Simulation summary

We ran DFT-r2SCAN on Sb4Te2S (R-3m, rhombohedral) and found that its heat of formation is -0.12 eV atom⁻¹.